Calculated properties

H-terminated Ge(100)-(2×1) (one H per dimer atom), recoil ejection of H from the surface, topmost H, bonded to 1 surface Ge atom, initial velocity along the outward normal, 1.28 nm² supercell, T = 0 K by HSE06 on r2SCAN geometries (remark: the same calculation in r2SCAN missed its lab check on differences between elements' cohesive energies) -> energy to remove a neutral H atom to infinity without relaxation 3.14 eV